DFT results

- amorphous indium gallium zinc oxide with an atomic ratio of In:Ga:Zn = 5:1:6, O atom (bonded to 2 In and 2 Zn at 2.07 to 2.19 Å), quenched, defect-free, sample ID 2: LAK on r2SCAN geometries (remark: such values missed their lab check; a learned potential made the glass) quadrupole coupling C_Q of ¹⁷O -3.38 MHz
- Hf0.5Zr0.5O2:Ti (Pca2₁, Ti on 3.12% of cation sites), cell relaxed to zero stress, single Zr16Hf15TiO64 SQS, all units switched together through Pbcm, oxygen penetrating the cation planes: DFT (LDA) (remark: not checked against measurements) switching barrier 140.2 meV per formula unit, energy of the reversed state relative to the start, with the dopants left in place 0.0 meV per formula unit, spontaneous polarization (half the charge switched along c) 66.8 μC/cm²